Simulation summary

DFT-HSE06 predicts that monoclinic ScCe2Na3Se6 (C2/m, no. 12) has a calculated minimum vertical gap between the valence and conduction bands of 2.94 eV.